PET-OMat-S+D3(BJ) (machine-learned potential) predicts that Hg3PbTeSe3 (Cm) (remark: without LO-TO splitting) has a highest optical phonon frequency at Γ of 172 cm⁻¹.
MACE-MPA-0+D3(BJ) (machine-learned potential) gives Sn3Bi4O12 (I4/mmm) a cell volume per atom of 13.8 Å³ per atom.
HSE06+D3(BJ) gives Sn2TiHfS8 (P3m1) (remark: doubtful: it includes the strain energy of another functional's geometry) a heat of formation of -1.13 eV/atom.
Stillinger-Weber (force field) predicts that Zn4STe3 (P3m1) has a bulk elastic modulus of 75 GPa.